{"formula": "SiC", "sg": "F-43m", "case": "Si vacancy at the C core of the 90° Shockley partial, Burgers vector 1/6⟨112⟩, line along ⟨110⟩, glide plane (111), core structure: glide set, with the double-period reconstruction, one defect per 12.3 Å of line", "xc": "HSE06 on r2SCAN geometries", "remark": "not checked against measurements; a neighbour fills the vacancy at the core or in the bulk", "most stable charge state at the dislocation core with the Fermi level at mid-gap [e]": 1, "ε(+2/+1) − E_VBM,bulk at the core [eV]": 1.06, "ε(+1/0) − E_VBM,bulk at the core [eV]": 1.42, "ε(0/-1) − E_VBM,bulk at the core [eV]": 2.16}
{"formula": "GaAs", "sg": "F-43m", "case": "interstitial H at the Ga core of the perfect 60° dislocation, Burgers vector 1/2⟨110⟩, line along ⟨110⟩, glide plane (111), core structure: glide set, with a 5/7 ring and a single period, one defect per 16.0 Å of line", "xc": "HSE06 on r2SCAN geometries", "remark": "not checked against measurements", "most stable charge state at the dislocation core with the Fermi level at mid-gap [e]": -1, "equilibrium charge state q in the bulk for E_F = E_VBM + E_g/2 [e]": 1, "+1/-1 charge-state transition energy in the bulk crystal, away from the dislocation, referenced to the bulk valence band edge [eV]": 0.92}
{"formula": "silicon", "sg": "No. 227", "case": "Cd substituting for Si at the interstitial-type Frank partial, Burgers vector 1/3⟨111⟩, line along ⟨110⟩, fault plane (111), core structure: 5/7 ring, with every atom fourfold, one defect per 15.4 Å of line", "xc": "HSE06 on r2SCAN geometries", "remark": "not checked against measurements", "most stable charge state at the dislocation core with the Fermi level at mid-gap [e]": 0.00, "equilibrium charge state q in the bulk for E_F = E_VBM + E_g/2 [e]": -1, "+1/0 charge-state transition energy in the bulk crystal, away from the dislocation, referenced to the bulk valence band edge [eV]": 0.20, "0/-1 charge-state transition energy in the bulk crystal, away from the dislocation, referenced to the bulk valence band edge [eV]": 0.47, "-1/-2 charge-state transition energy in the bulk crystal, away from the dislocation, referenced to the bulk valence band edge [eV]": 0.83}
{"formula": "indium phosphide", "sg": "No. 216", "case": "Si_P at the P core of the perfect 60° dislocation, Burgers vector 1/2⟨110⟩, line along ⟨110⟩, glide plane (111), core structure: glide set, with a 5/7 ring and a single period, one defect per 16.7 Å of line", "xc": "HSE06 on r2SCAN geometries", "remark": "not checked against measurements", "most stable charge state at the dislocation core with the Fermi level 63% of the way up the gap [e]": 1, "stable q (bulk site, E_F 63% of the way from VBM to CBM) [e]": -1, "0/-1 charge-state transition energy in the bulk crystal, away from the dislocation, referenced to the bulk valence band edge [eV]": 0.14}